TaAl₆ in I4/mmm, (0 0 1) slab, 14.3 Å thick film / HSE06 hybrid DFT / DOS within ~0.2 eV of EF 0.447 states/eV per atom
Zr₃Ga₃Al in C2/m, (1 0 0) slab, 9.7 Å thick film / r²SCAN+D3(BJ)-ATM / DOS within ~0.2 eV of EF 0.423 states/eV per atom
V3W2Al in P4/mmm, (110) surface, 8.8 Å film / DFT (PBEsol) / DOS within ~0.2 eV of EF 0.935 states/eV per atom
Ti₃Nb₂Ru₅ in P4/mmm, (1 0 1) slab, 9.0 Å thick film / r²SCAN+SOC / DOS within ~0.2 eV of EF 0.698 states/eV per atom
Ni2AgSn, (100) film, about 9 Å thick ({0001} on the underlying hexagonal axes) / r2SCAN meta-GGA / DOS within ~0.2 eV of EF 0.688 states/eV per atom
La₂PtSn₂ in C2/m, (0 1 0) slab, 9.3 Å thick film / DFT (PBEsol) / DOS within ~0.2 eV of EF 0.913 states/eV per atom
CaRhPtGa₂ in P4/nmm, (1 0 0) slab, 4.2 Å thick film / HSE06 hybrid DFT (remark: doubtful) / DOS within ~0.2 eV of EF 0.353 states/eV per atom
MnCoTe₂ in P4̄m2, ultrathin sheet, number of layers: 2 / rVV10 (remark: doubtful) / DOS within ~0.2 eV of EF 0.846 states/eV per atom / spin polarisation near the Fermi level 35.17 % / largest single-site spin moment (m_max) 3.130 μB
Ag₈Cu in P3̄1m, (0001) slab, 6.9 Å thick film / HSE03 (remark: doubtful) / DOS within ~0.2 eV of EF 0.243 states/eV per atom
LaFeSi₃ in I4mm, (1 0 0) slab, 8.3 Å thick film / r²SCAN+rVV10 / DOS within ~0.2 eV of EF 0.587 states/eV per atom
Al₄HfZr₂C₆ in R3̄m, (101̄1) slab, 8.6 Å thick film / HSE06 hybrid DFT / DOS within ~0.2 eV of EF 0.204 states/eV per atom
RuCu in P6̄m2 / DFT (PBEsol) / DOS within ~0.2 eV of EF 1.203 states/eV per atom / Fermi velocity averaged over the Fermi surface 3.723 10⁵ m/s